Calculated properties

substitutional N at the O site in low-density amorphous InGaZnO4 (ρ = 4.75 g/cm³), Fermi level at the conduction band minimum, against ½N2 and ½O2; DD-PBE0 (remark: a learned potential made the glass; not checked against measurements, and a related check on crystals missed); SD of E_form over sites (charge state +1) 0.51 eV; SD of E_form over sites (charge state -1) 0.32 eV